RPBE ΔSCF on r²SCAN+rVV10 geometries run on bare NiAl(110), surface Al atom (bonded to 6 Ni and 4 Al, and to N of the adsorbate; 0.1 Å above the adsorbate-free surface's top heavy atom) beside intact adsorbed N2O, coverage 1.08 per nm² (remark: its lab check passed, but had no case like this; its calibration, in a metal, may not carry over; at best metastable, as a reacted form is lower) finished: Al 2p3/2 core-level binding energy (CLBE, Fermi-level reference, aligned to one measured peak) = 72.72 eV
PBEsol ΔSCF on r²SCAN+rVV10 geometries run on bare AlN(10-10) surface, surface Al atom (bonded to 3 N, and to Cl of the adsorbate; level with the adsorbate-free surface's top heavy atom; Al-N 1.78 to 1.90 Å, Al-adsorbate Cl 2.36 Å; one of 2 alike) beside intact adsorbed HfCl4, coverage 1.08 per nm² (remark: its lab check passed, but had no case like this; its calibration, in a metal, may not carry over) finished: Al 2p3/2 XPS binding energy referred to the vacuum level of the surface before adsorption and calibrated to a single measured peak = 78.00 eV
r²SCAN ΔSCF on r²SCAN+rVV10 geometries run on pristine (0001) facet of α-phase Al2O3, surface Al atom (bonded to 3 O, and to C of the adsorbate; 0.6 Å above the adsorbate-free surface's top heavy atom) beside reacted ZnMe2 (split into CH3Zn (on O) and CH3 (on Al)), coverage 0.73 per nm² (remark: its lab check passed, but had no case like this; its calibration, in a metal, may not carry over; other products may be lower) finished: Al 2p3/2 XPS binding energy referred to the vacuum level of the surface before adsorption and calibrated to a single measured peak = 77.30 eV
RPBE ΔSCF on r²SCAN+rVV10 geometries run on bare RuAl(110) surface, surface Al atom (bonded to 6 Ru and 4 Al, and to 2 Co of the adsorbate; 0.1 Å below the adsorbate-free surface's top heavy atom) beside reacted dicobalt hexacarbonyl tert-butylacetylene (split into C10H9Co2O4 (on Al and Ru), 2 × CO (on Ru) and H (on Ru)), coverage 1.00 per nm² (remark: its lab check passed, but had no case like this; its calibration, in a metal, may not carry over; other products may be lower) finished: Al 2p3/2 core-level binding energy (CLBE, Fermi-level reference, aligned to one measured peak) = 72.09 eV